DFT results

tetragonal Sb₂O₂Se in I4/mmm; DFT (LDA); average volume per atom: 16.2 A^3/atom
monoclinic NiTiSi₄ in C2/m; AM05; average volume per atom: 14.4 A^3/atom